Computed values

Calculations on the reaction of H3PO4 with Si(OSiH3)F2–OSiH3 (model compound for SiO2) that cleaves the Si–O linkage in aqueous solution (3 further explicit waters, etchant at 1 mol/L, associative path) with LC-ωPBE-D3(BJ)/SMD//B3LYP-D4 (remark: this method missed its lab check) yield a relative Gibbs energy of the pre-reactive complex (25 °C, separated reactants as zero) of 27.0 kJ mol⁻¹, a ΔG(INT1, adduct) at 25 °C relative to separated reactants of 39.8 kJ mol⁻¹, a ΔG of the second intermediate vs. separated reactants (adduct, 25 °C) of 54.1 kJ mol⁻¹, a free energy of the third transition state (Si-O bond breaking) with respect to the isolated reactants at 25 °C of 61.6 kJ mol⁻¹ and a ΔGPC relative to isolated reactants (T = 25 °C) of 42.3 kJ mol⁻¹.
Calculations on the oxidation of the Ge–Si bond in the SiGe cluster model GeH2(SiH3)-SiH3 by H2SO5 in aqueous solution (3 further explicit waters, etchant at 1 mol/L, its parts already together, one-step oxidation) with ωB97M-V/SMD//B3LYP-D4 (remark: this method missed its lab check) yield a relative Gibbs energy of the pre-reactive complex (25 °C, separated reactants as zero) of 30.4 kJ mol⁻¹, a Gibbs energy of the transition state relative to the separated reactants (Ge-O forms, Si-O forms, Ge-Si breaks, O-O breaks and 2 H transfers, 25 °C) of 130.4 kJ/mol and a ΔGPC relative to isolated reactants (T = 25 °C) of -418.9 kJ mol⁻¹.
Calculations on Si–O bond scission in Si(CH3)3-OSiH3, a molecular model of low-k organosilicate glass, via acidic hydrolysis with H3O⁺ in water (3 further explicit waters, etchant at 1 mol/L, direct path with no adduct) with ωB97M-V/SMD//B3LYP-D4 (remark: this method missed its lab check; probably too high, as the hydronium must stay beside the bond) yield a relative Gibbs energy of the pre-reactive complex (25 °C, separated reactants as zero) of 38.0 kJ mol⁻¹, a ΔGTS vs. isolated reactants (Si–O formation + Si–O scission + 2 H transfers, T = 25 °C) of 93.3 kJ mol⁻¹ and a ΔGPC relative to isolated reactants (T = 25 °C) of 49.9 kJ mol⁻¹.
With ωB97M-V/SMD//B3LYP-D4, we obtain for Si–Si bond oxidation by HO2⁻ in water at a SiF2-Si edge site of the H-capped Si10 cage cluster modeling Si(100) (3 further explicit waters, etchant at 1 mol/L, multistep oxidation) (remark: this method missed its lab check) a relative Gibbs energy of the pre-reactive complex (25 °C, separated reactants as zero) of 22.5 kJ mol⁻¹, a relative Gibbs energy of the intermediate adduct (25 °C, separated reactants taken as zero) of -46.7 kJ mol⁻¹, a G_rel of TS2 (Si–O formation + Si–Si scission + O–O scission + H transfer, 25 °C, zero at isolated reactants) of -21.5 kJ mol⁻¹ and a ΔGPC relative to isolated reactants (T = 25 °C) of -575.7 kJ mol⁻¹.
Calculations on the aqueous cleavage of the Si-O bond of Si(OH)2-O in the ring Si(OH)2O(Si(OH)2O)2 (a cluster model of strained SiO2) by HF2⁻ (3 further explicit waters, etchant at 1 mol/L, associative path) with ωB97M-V/SMD//B3LYP-D4 (remark: this method missed its lab check) yield a relative Gibbs energy of the pre-reactive complex (25 °C, separated reactants as zero) of -19.3 kJ mol⁻¹, a G_rel of the 1st TS (forming Si–F bond, 25 °C, zero at separated reactants) of 29.2 kJ mol⁻¹, a relative Gibbs energy of the intermediate adduct (25 °C, separated reactants taken as zero) of 19.8 kJ mol⁻¹, a Gibbs free energy of TS2 (Si–O bond cleavage with H transfer) relative to the separated reactants at 25 °C of 25.9 kJ mol⁻¹ and a ΔGPC relative to isolated reactants (T = 25 °C) of -7.9 kJ mol⁻¹.
Calculations on SiGe cluster model Si(GeH3)(OH)2-H undergoing Si-H oxidation by aqueous HO2⁻ (3 further explicit waters, etchant at 1 mol/L, multistep oxidation) with r2SCAN-D4/SMD//B3LYP-D4 (remark: this method missed its lab check) yield a relative Gibbs energy of the pre-reactive complex (25 °C, separated reactants as zero) of -19.5 kJ mol⁻¹, a G_rel of the 1st TS (forming Si–O bond, 25 °C, zero at separated reactants) of 13.1 kJ mol⁻¹, a relative Gibbs energy of the intermediate adduct (25 °C, separated reactants taken as zero) of -7.2 kJ mol⁻¹, a Gibbs free energy of TS2 (H–O bond formation, Si–H and O–O bond cleavage) relative to the separated reactants at 25 °C of 2.3 kJ mol⁻¹ and a ΔGPC relative to isolated reactants (T = 25 °C) of -462.6 kJ mol⁻¹.
With ωB97M-V/SMD//B3LYP-D4, we obtain for the aqueous cleavage of the Si-F bond of SiH(SiH3)2-F (a cluster model of silicon after a halogen's etch) by OH⁻ (3 further explicit waters, etchant at 1 mol/L, associative path) (remark: this method missed its lab check) a relative Gibbs energy of the pre-reactive complex (25 °C, separated reactants as zero) of 33.8 kJ mol⁻¹, a relative Gibbs energy of the intermediate adduct (25 °C, separated reactants taken as zero) of -20.7 kJ mol⁻¹, a G(TS2) − G(separated reactants) for the Si–F bond-breaking step at 25 °C of -12.1 kJ mol⁻¹ and a ΔGPC relative to isolated reactants (T = 25 °C) of -31.8 kJ mol⁻¹.
Calculations on the aqueous cleavage of the Si-N bond of Si(NHSiH3)2(OH)-NHSiH3 (a cluster model of silicon nitride) by water (helped by NH4⁺) (3 further explicit waters, etchant at 1 mol/L, associative path) with LC-ωPBE-D3(BJ)/SMD//B3LYP-D4 (remark: this method missed its lab check) yield a relative Gibbs energy of the pre-reactive complex (25 °C, separated reactants as zero) of 26.3 kJ mol⁻¹, a Gibbs free energy of the first transition state (Si-O bond formation and H transfer) relative to the separated reactants at 25 °C of 88.7 kJ mol⁻¹, a ΔG(INT1, adduct) at 25 °C relative to separated reactants of 41.3 kJ mol⁻¹, a ΔG of the second intermediate vs. separated reactants (adduct, 25 °C) of 38.7 kJ mol⁻¹ and a ΔGPC relative to isolated reactants (T = 25 °C) of -6.2 kJ mol⁻¹.
With r2SCAN-D4/SMD//B3LYP-D4, we obtain for the breaking of the Si-N bond by OH⁻(aq) in SiN_x modeled as the cluster Si(NHSiH3)(NH2)2-NHSiH3 (3 further explicit waters, etchant at 1 mol/L, associative path) (remark: this method missed its lab check) a relative Gibbs energy of the pre-reactive complex (25 °C, separated reactants as zero) of 24.0 kJ mol⁻¹, a G_rel of the 1st TS (forming Si–O bond, 25 °C, zero at separated reactants) of 55.8 kJ mol⁻¹, a ΔG(INT1, adduct) at 25 °C relative to separated reactants of 27.8 kJ mol⁻¹, a Gibbs energy ΔG of transition state 2 (transfer of hydrogen) relative to the infinitely separated reactants at 25 °C of 47.6 kJ mol⁻¹, a ΔG of the second intermediate vs. separated reactants (adduct, 25 °C) of 47.9 kJ mol⁻¹ and a ΔGPC relative to isolated reactants (T = 25 °C) of -18.7 kJ mol⁻¹.
Calculations on Zn–O cleavage by H3PO4(aq) in Zn(OH)(H2O)2–OIn(OH)2(H2O) (In, Ga, Zn or Sn oxide model cluster, e.g. for IGZO or ITO) (3 further explicit waters, etchant at 1 mol/L, a path on which the metal first binds the new group) with ωB97M-V/C-PCM//B3LYP-D4 (remark: this method missed its lab check; includes the metal's uptake of water; the metal may hold too few waters; forms with a further bridge, which can be much lower, were left out) yield a relative Gibbs energy of the pre-reactive complex (25 °C, separated reactants as zero) of -29.2 kJ mol⁻¹, a G_rel of the 1st TS (forming Zn–O bond, 25 °C, zero at separated reactants) of -40.6 kJ mol⁻¹, a free energy at 25 °C of the intermediate with the bond unbroken and a new non-aqua ligand on the metal centre, relative to the isolated reactants of -77.4 kJ mol⁻¹, a G(TS2) − G(separated reactants) for the Zn–O bond-breaking step at 25 °C of -51.8 kJ mol⁻¹ and a ΔGPC relative to isolated reactants (T = 25 °C) of -52.3 kJ mol⁻¹.
Calculations on hydrolytic Si–N scission mediated by aqueous HF in a SiF3-NHSiH3 cluster representing silicon nitride (3 further explicit waters, etchant at 1 mol/L, associative path) with ωB97M-V/SMD//B3LYP-D4 (remark: this method missed its lab check) yield a relative Gibbs energy of the pre-reactive complex (25 °C, separated reactants as zero) of 30.3 kJ mol⁻¹, a ΔG(INT1, adduct) at 25 °C relative to separated reactants of 22.8 kJ mol⁻¹, a ΔG(TS2, 4 H transfers) vs. separated reactants at 25 °C of 26.6 kJ mol⁻¹, a ΔG of the second intermediate vs. separated reactants (adduct, 25 °C) of -9.9 kJ mol⁻¹ and a ΔGPC relative to isolated reactants (T = 25 °C) of -38.6 kJ mol⁻¹.
Calculations on the aqueous Si(OSiH3)2F-OSiH3 + H2F3⁻ reaction (Si–O cleavage, SiO2 cluster model) (3 further explicit waters, etchant at 1 mol/L, associative path) with PBE0-D3(BJ)/SMD//B3LYP-D4 (remark: this method missed its lab check) yield a relative Gibbs energy of the pre-reactive complex (25 °C, separated reactants as zero) of 32.9 kJ mol⁻¹, a Gibbs free energy of the first transition state (Si-F bond formation and H transfer) relative to the separated reactants at 25 °C of 52.1 kJ mol⁻¹, a relative Gibbs energy of the intermediate adduct (25 °C, separated reactants taken as zero) of 23.0 kJ mol⁻¹, a G_rel of the second TS (Si–O bond rupture with 2 H transfers, 25 °C, isolated reactants = 0) of 54.4 kJ mol⁻¹ and a ΔGPC relative to isolated reactants (T = 25 °C) of 11.5 kJ mol⁻¹.
With r2SCAN-D4/SMD//B3LYP-D4, we obtain for the aqueous cleavage of the Si-O bond of Si(CH3)2-O in the ring Si(CH3)2O(SiH2O)2 (a cluster model of a low-k organosilicate) by water (helped by H3PO4) (3 further explicit waters, etchant at 1 mol/L, direct path with no adduct) (remark: this method missed its lab check) a relative Gibbs energy of the pre-reactive complex (25 °C, separated reactants as zero) of 20.8 kJ mol⁻¹, a ΔGTS vs. isolated reactants (Si–O formation + Si–O scission + 2 H transfers, T = 25 °C) of 90.2 kJ mol⁻¹ and a ΔGPC relative to isolated reactants (T = 25 °C) of 13.4 kJ mol⁻¹.
With DLPNO-CCSD(T)/CBS//B3LYP-D4 plus ωB97M-V/SMD solvation, we obtain for the aqueous cleavage of the B-O bond of [B(OH)F2-OSiH3]⁻ (a cluster model of borosilicate glass) by acid hydrolysis with H3O⁺ (3 further explicit waters, etchant at 1 mol/L, dissociative path) (remark: this method missed its lab check) a relative Gibbs energy of the pre-reactive complex (25 °C, separated reactants as zero) of 2.4 kJ mol⁻¹, a Gibbs energy of the first transition state relative to the separated reactants (B-O breaks, 25 °C) of 50.4 kJ/mol, a free-energy change at 25 °C from the separated reactants to the intermediate with the bond broken and the site left vacant of 44.1 kJ mol⁻¹ and a ΔGPC relative to isolated reactants (T = 25 °C) of 13.0 kJ mol⁻¹.
Calculations on the aqueous wet-etch step in which two HF together break the Si-Ge bond of the SiGe model SiH2(GeH3)-GeH3 (3 further explicit waters, etchant at 1 mol/L, its parts already together, direct path with no adduct) with r2SCAN-D4/SMD//B3LYP-D4 (remark: this method missed its lab check) yield a relative Gibbs energy of the pre-reactive complex (25 °C, separated reactants as zero) of 28.7 kJ mol⁻¹, a Gibbs energy of activation Δ‡G with respect to the separate reactants (Si-F forms as Si-Ge breaks, transfer of 5 H, T = 25 °C) of 106.8 kJ mol⁻¹ and a ΔGPC relative to isolated reactants (T = 25 °C) of -20.5 kJ mol⁻¹.
With LC-ωPBE-D3(BJ)/SMD//B3LYP-D4, we obtain for the aqueous cleavage of the Si-O bond of Si(OSiH3)2(SiH3)-OSiH3 (a cluster model of silicon's native oxide) by water (helped by H3PO4) (3 further explicit waters, etchant at 1 mol/L, direct path with no adduct) (remark: this method missed its lab check) a relative Gibbs energy of the pre-reactive complex (25 °C, separated reactants as zero) of 31.5 kJ mol⁻¹, a ΔGTS vs. isolated reactants (Si–O formation + Si–O scission + 3 H transfers, T = 25 °C) of 90.3 kJ mol⁻¹ and a ΔGPC relative to isolated reactants (T = 25 °C) of 33.7 kJ mol⁻¹.
Calculations on the aqueous cleavage of the Si-O bond of SiH2(SiH3)-OH (a cluster model of silicon) by HF2⁻ (3 further explicit waters, etchant at 1 mol/L, associative path) with r2SCAN-D4/SMD//B3LYP-D4 (remark: this method missed its lab check) yield a relative Gibbs energy of the pre-reactive complex (25 °C, separated reactants as zero) of 13.0 kJ mol⁻¹, a G_rel of the 1st TS (forming Si–F bond, 25 °C, zero at separated reactants) of 48.0 kJ mol⁻¹, a relative Gibbs energy of the intermediate adduct (25 °C, separated reactants taken as zero) of 28.0 kJ mol⁻¹, a G_rel of the second TS (Si–O bond rupture with 2 H transfers, 25 °C, isolated reactants = 0) of 35.6 kJ mol⁻¹ and a ΔGPC relative to isolated reactants (T = 25 °C) of -3.6 kJ mol⁻¹.
With r2SCAN-D4/SMD//B3LYP-D4, we obtain for the aqueous cleavage of the Si-O bond of Si(OCH3)2(CH2OC(O)(CH2CH2CH3))-OCH3 by acid hydrolysis with H3O⁺ (3 further explicit waters, etchant at 1 mol/L, associative path) (remark: this method missed its lab check; probably too high, as the hydronium must stay beside the bond) a relative Gibbs energy of the pre-reactive complex (25 °C, separated reactants as zero) of 14.9 kJ mol⁻¹, a Gibbs free energy of the first transition state (Si-O bond formation and H transfer) relative to the separated reactants at 25 °C of 58.0 kJ mol⁻¹, a ΔG(INT1, adduct) at 25 °C relative to separated reactants of 58.5 kJ mol⁻¹, a ΔG of the second intermediate vs. separated reactants (adduct, 25 °C) of 57.9 kJ mol⁻¹, a Gibbs free energy of TS2 (Si–O bond cleavage with H transfer) relative to the separated reactants at 25 °C of 64.9 kJ mol⁻¹ and a ΔGPC relative to isolated reactants (T = 25 °C) of 21.6 kJ mol⁻¹.
With ωB97M-V/C-PCM//B3LYP-D4, we obtain for the SiH2(OH)-SiH3 + HO2⁻ reaction in water (Si–Si bond oxidation, silicon cluster model) (3 further explicit waters, etchant at 1 mol/L, multistep oxidation) (remark: this method missed its lab check) a relative Gibbs energy of the pre-reactive complex (25 °C, separated reactants as zero) of -14.8 kJ mol⁻¹, a G_rel of the 1st TS (forming Si–O bond, 25 °C, zero at separated reactants) of 9.7 kJ mol⁻¹, a relative Gibbs energy of the intermediate adduct (25 °C, separated reactants taken as zero) of -10.6 kJ mol⁻¹, a G_rel of TS2 (Si–O formation + Si–Si scission + O–O scission + H transfer, 25 °C, zero at isolated reactants) of 9.1 kJ mol⁻¹ and a ΔGPC relative to isolated reactants (T = 25 °C) of -550.3 kJ mol⁻¹.
With PBE0-D3(BJ)/SMD//B3LYP-D4, we obtain for the hydrolysis in aqueous acid (H3O⁺) of the silicon–oxygen bond of SiF3-OPO(OH)2 (a cluster representing phosphorus-doped silica glass) (3 further explicit waters, etchant at 1 mol/L, associative path) (remark: this method missed its lab check; probably too high, as the hydronium must stay beside the bond) a relative Gibbs energy of the pre-reactive complex (25 °C, separated reactants as zero) of 7.0 kJ mol⁻¹, a G_rel of the 1st TS (forming Si–O bond, 25 °C, zero at separated reactants) of 25.3 kJ mol⁻¹, a ΔG(INT1, adduct) at 25 °C relative to separated reactants of 9.0 kJ mol⁻¹, a ΔG of the second intermediate vs. separated reactants (adduct, 25 °C) of -5.6 kJ mol⁻¹, a G_rel of the 3rd TS (Si–O bond scission with H transfer, T = 25 °C, zero at isolated reactants) of 24.3 kJ mol⁻¹ and a ΔGPC relative to isolated reactants (T = 25 °C) of 0.8 kJ mol⁻¹.
Calculations on the aqueous cleavage of the Si-Si bond of Si(OH)3-SiH3 (a cluster model of silicon) by HF2⁻ with NH4⁺ (3 further explicit waters, etchant at 1 mol/L, its parts already together, associative path) with PBE0-D3(BJ)/SMD//B3LYP-D4 (remark: this method missed its lab check) yield a relative Gibbs energy of the pre-reactive complex (25 °C, separated reactants as zero) of 7.4 kJ mol⁻¹, a G_rel of the 1st TS (forming Si–F bond, 25 °C, zero at separated reactants) of 45.0 kJ mol⁻¹, a ΔG(INT1, adduct) at 25 °C relative to separated reactants of 28.3 kJ mol⁻¹, a ΔG(separated reactants → TS2) for Si–Si bond cleavage at 25 °C of 60.7 kJ mol⁻¹, a second-intermediate free energy referenced to the free reactants (bond broken, entering group bonded to the centre, 25 °C) of 40.6 kJ mol⁻¹ and a Gibbs free energy change from the separate reactants to transition state 3 (forming the Si–F bond and transferring H) at 25 °C of 81.7 kJ mol⁻¹.
Calculations on the reaction of HF with Si(OSiH3)3–OSiH3 (model compound for SiO2) that cleaves the Si–O linkage in aqueous solution (3 further explicit waters, etchant at 1 mol/L, associative path) with ωB97M-V/C-PCM//B3LYP-D4 (remark: this method missed its lab check) yield a relative Gibbs energy of the pre-reactive complex (25 °C, separated reactants as zero) of 38.6 kJ mol⁻¹, a Gibbs free energy of the first transition state (Si-F bond formation and H transfer) relative to the separated reactants at 25 °C of 77.7 kJ mol⁻¹, a ΔG(INT1, adduct) at 25 °C relative to separated reactants of 75.3 kJ mol⁻¹, a ΔG of the second intermediate vs. separated reactants (adduct, 25 °C) of 54.9 kJ mol⁻¹ and a ΔGPC relative to isolated reactants (T = 25 °C) of 36.8 kJ mol⁻¹.
With LC-ωPBE-D3(BJ)/SMD//B3LYP-D4, we obtain for the reaction of H2SO4 with Si(OSiH3)3–OH (model compound for SiO2) that cleaves the Si–O linkage in aqueous solution (3 further explicit waters, etchant at 1 mol/L, its parts already together, associative path) (remark: this method missed its lab check) a relative Gibbs energy of the pre-reactive complex (25 °C, separated reactants as zero) of 22.9 kJ mol⁻¹, a Gibbs free energy of the first transition state (Si-O bond formation and H transfer) relative to the separated reactants at 25 °C of 74.4 kJ mol⁻¹, a relative Gibbs energy of the intermediate adduct (25 °C, separated reactants taken as zero) of 64.2 kJ mol⁻¹, a Gibbs free energy of TS2 (Si–O bond cleavage with H transfer) relative to the separated reactants at 25 °C of 67.0 kJ mol⁻¹ and a ΔGPC relative to isolated reactants (T = 25 °C) of 17.4 kJ mol⁻¹.
With ωB97M-V/SMD//B3LYP-D4, we obtain for H2O2-mediated Ge–O bond scission in the GeO2 model cluster GeCl2(OH)-OGeH3 in water without cleavage of the etchant's O–O bond (3 further explicit waters, etchant at 1 mol/L, associative path) (remark: this method missed its lab check) a relative Gibbs energy of the pre-reactive complex (25 °C, separated reactants as zero) of 21.7 kJ mol⁻¹, a ΔG(INT1, adduct) at 25 °C relative to separated reactants of 41.1 kJ mol⁻¹, a ΔG of the second intermediate vs. separated reactants (adduct, 25 °C) of 38.3 kJ mol⁻¹, a free energy of the third transition state (Ge-O bond breaking) with respect to the isolated reactants at 25 °C of 55.2 kJ mol⁻¹ and a ΔGPC relative to isolated reactants (T = 25 °C) of 37.8 kJ mol⁻¹.